Simulation summary

When a (201) slab of monoclinic YScO4 in Cm is calculated with r2SCAN+rVV10, the surface energy is 1.23 J/m².
We ran r2SCAN+D4 on WMoS4 in Pmma (temperature: 300) and found that its lattice thermal conductivity in its best direction at 300 K by the Boltzmann equation in r2SCAN is 100.88 W/(m K), its mean lattice thermal conductivity with one isotope of each element at 300 K by the Boltzmann equation in r2SCAN is 66.37 W/(m K), its share of the heat-carrying phonons' scattering that is by four-phonon collisions at 300 K by the Boltzmann equation in r2SCAN is 2.2 %, its free path beyond which half of the heat is carried at 300 K by the Boltzmann equation in r2SCAN is 183.9 nm, its lattice thermal conductivity along a at 300 K by the Boltzmann equation in r2SCAN is 3.00 W/(m K) and its lattice thermal conductivity along b at 300 K by the Boltzmann equation in r2SCAN is 100.88 W/(m K).
When (BF3)(SOClF)(CF4)2 in P1 (gap: G0W0) is calculated with G₀W₀@r2SCAN, the calculated least direct gap by G0W0, before the exciton is 9.15 eV.
We ran HSE06 on triclinic WTa2ZrTl2O11 in P-1 and found that its calculated least direct gap is 2.85 eV.